AgCd2AlS4(100) surface (I-42m), film 8.6 angstroms in thickness by r2SCAN meta-GGA -> electron affinity 4.7 eV
InGaSe2 (P3m1), sheet, 2 layers by HSE06@PBE -> electron affinity 4.3 eV
NaRhS2(10-10) surface (P-3m1), film 9.3 angstroms in thickness by HSE12s -> electron affinity 4.3 eV
ordered Sc0.4In0.6N(11-20) surface (R3m), film 5.2 angstroms in thickness by HISS -> electron affinity 3.2 eV
Y2CrMnO6(010) surface (P21/c), film 8.5 angstroms in thickness by r2SCAN meta-GGA (remark: not the ground state) -> electron affinity 3.7 eV
Li2AgAsS4(100) surface (I-42m), film 8.3 angstroms in thickness by sX-LDA -> electron affinity 4.7 eV
Al4PAs2Sb(100) surface (I-42m), film 11.5 angstroms in thickness by PBEsol+D3(BJ) -> electron affinity 4.7 eV
ScOI (scandium oxyiodide) (C2/m), 2D slab, layer count 2 by HSE06+D3 -> electron affinity 3.2 eV
InBr3 (indium tribromide) (C2/m), 2D slab, 1L nanosheet by PBEsol+D3 -> electron affinity 4.2 eV
CaMgF4(010) surface (C2/c), film 10.8 angstroms in thickness by GAM -> electron affinity 2.5 eV
Sc2Se3 (scandium sesquiselenide) (P21/m), (010)-oriented surface, film 9.5 angstroms in thickness by r2SCAN+D3(BJ)-ATM -> electron affinity 4.3 eV
Ba2GaSnAs(100) surface (P21/m), film 22.6 angstroms in thickness by HSE06 hybrid DFT -> electron affinity 2.8 eV
Ag2GeSTe2(100) surface (Cmc21), film 19.5 angstroms in thickness by DFT-LDA -> electron affinity 4.8 eV
CuInS2 (copper indium disulfide) (R3m), (11-20)-oriented surface, film 5.8 angstroms in thickness by DFT-LDA -> electron affinity 4.8 eV; vs experiment: CuInS2 (chalcopyrite, I-42d): electron affinity = 4.04 eV
Pb4CdS3Se2(11-20) surface (R3m), film 6.2 angstroms in thickness by DFT (PBEsol) (remark: doubtful: the cell's symmetry or starting geometry may have kept it from a lower structure) -> electron affinity 4.2 eV
GaAlN2 (Pca21), (100) surface, 8.2 Å film by r2SCAN meta-GGA -> electron affinity 3.3 eV
MgCd3SSe3 (Cm), (010) surface, 10.6 Å film by r2SCAN+D3(BJ) -> electron affinity 4.0 eV
Hg2Zn3S2Te3(100) surface (Imm2), film 8.4 angstroms in thickness by DFT (PBEsol) -> electron affinity 4.3 eV
Cd2OSe(100) surface (Pnma), film 6.0 angstroms in thickness by PBEsol+D3 -> electron affinity 4.6 eV
Bi2O2Se (bismuth oxyselenide) (C2/c), (001)-oriented surface, film 8.6 angstroms in thickness by HISS -> electron affinity 3.6 eV
LiCNS(010) surface (Pnma), film 7.3 angstroms in thickness by PBEsol+D3(BJ) (remark: doubtful: the cells may differ in a second way, such as a distortion that only some of them made, so their differences needn't come from the stated change) -> electron affinity 1.7 eV
wurtzite boron monophosphide(10-10) surface, film 11.0 angstroms in thickness by HSE06@PBE -> electron affinity 4.1 eV
CaAg2TeSe4 (Imma), (110) surface, 5.7 Å film by HSE06 hybrid DFT -> electron affinity 4.1 eV
Ca3N2 (tricalcium dinitride) (P-3m1), (11-20)-oriented surface, film 9.6 angstroms in thickness by HSE06 hybrid DFT -> electron affinity 1.9 eV
ordered Sb2Se1.5Te1.5 (Cm), 2D slab, 1L nanosheet by HSE06@PBE (remark: doubtful) -> electron affinity 4.3 eV
WMoS3Se (P2/m), 2D slab, layer count 2 by DFT-LDA -> electron affinity 4.4 eV
SrGeSe3(001) surface (C2/m), film 4.7 angstroms in thickness by MS-B86bl -> electron affinity 3.2 eV
RaTe (radium telluride), slab model of the (110) surface, about 13 Å thick, with barium in place of the outermost radium by TASK -> electron affinity 1.3 eV
TiS2I2, 2D slab by HSE12 -> electron affinity 4.5 eV
AgBSe2, Ag_{Se}× center (3-fold site) in a sheet, supercell size: 32 atoms by r2SCAN meta-GGA (remark: doubtful) -> electron affinity 4.1 eV
Ge5Si(001) surface (P21/m), 9.7 Å thick hydrogen-passivated film by r2SCAN+SOC -> electron affinity 3.6 eV
LaPtI, sheet by DFT-LDA -> electron affinity 4.2 eV